DFT results

Formula & Theory & Remark & Migration barrier of the pair of substitutional Zn and a vacancy on Mo sites [eV] \\
\hline
Zn diffusion in bulk Mo & RPBE & the same calculation in r2SCAN missed its lab check & 1.33 \\